Computed values

Compound  Space group  Method  Remark  Density of states within about 0.2 eV of the Fermi level [states/eV per atom]  Shear modulus (Hill average) [GPa]  Young's modulus (Hill average) [GPa]  Poisson's ratio (Hill average)
Ti<sub>2</sub>WSe<sub>6</sub>  C2/m  GFN1-xTB (tight binding)  doubtful: it relaxed to a cell whose proportions differ from the given one's by over 8%  0.962  18.82  49.64  0.319